| Compound | Case | Method | Remark | Log10 of the rate constant of crossing the barrier in s⁻¹ (from the adsorbed state, 25 °C) | Log10 of the rate constant of crossing the barrier in s⁻¹ (from the adsorbed state, 250 °C) | Log10 of the rate constant of crossing the barrier in s⁻¹ (from the adsorbed state, 600 °C) |
|---|---|---|---|---|---|---|
| hydroxylated α-quartz SiO2(0001) (9.7 geminal silanols/nm²) | etch step (*O)2SiF2 + HCl(g) + H2O(g) → (*O)SiClF2 + *OH + H2O(g) (HCl breaking the Si-O back bond, with H2O as the proton's relay), 1.44 nm² cell | transition-state theory on r2SCAN+rVV10 | this method missed its lab check on barriers; a higher saddle may lie on the way; a proton is already shared or passed in the adsorbed state; the products lie above the transition state; the saddle covers only a later part of the step | -16.7 | -4.4 | 2.3 |